1. BaPb2C2O6F2 (space group R-3m): HSE06@PBE calculated band gap 5.29 eV
2. GaIn4ScN6 (space group C2/m), (001)-plane biaxial strain: -1.6%: PBEsol volume 11.7 A^3/atom